1. P7Ru12Sc2 (P-6): HSEsol DOS within ~0.4 eV of E_F 0.338 states/eV per atom